First-principles data

Rb2AgYF6 in #225 by DFT-r2SCAN => calculated VBM–CBM gap 3.3 eV
Pt7Ni5 in #25 by DFT-PBEsol => lowest Γ-point phonon frequency excluding acoustic modes (imaginary reported as negative) 69.99 1/cm